Computed values

| Compound | Symmetry | Theory | Unit-cell edge length a [Å] | observed |
|---|---|---|---|---|
| K<sub>2</sub>Zn(CN)<sub>4</sub> | Fd-3m, No. 227 | vdW-DF-cx | 12.552 | a = 12.529 Å |
| AuCu3-type TmPt<sub>3</sub> | - | revPBE | 4.110 | a = 4.042 Å (ordered Cu3Au type) |